Computed values

DFT-r2SCAN run on BaIr3Ga2 [P6/mmm] finished: net magnetic moment μ = 0.00 μB per atom